Calculated properties

formula; symmetry; theory; result
beta-CaB4O7; -; r2SCAN meta-GGA; "m*h,∥c 2.2 mₑ; b-axis hole effective mass 7.4 mₑ; hole effective mass along [100] 8.0 mₑ"
parabrandtite (Ca2Mn(AsO4)2·2H2O); -; r2SCAN+U; magnetic moment per atom 0.0 μ_B/atom
Ni5Pt2GaSi2; P4/mbm; r2SCAN meta-GGA; "CIELAB lightness L* 81; redness (a*) 0.00; b* value 4; C* 4"
Ni4Pt5Zn; P4/mmm; r2SCAN meta-GGA; "total DOS at the Fermi energy calculated with SOC 0.85 per eV per atom; E_coh (SOC) 4.75 eV per atom"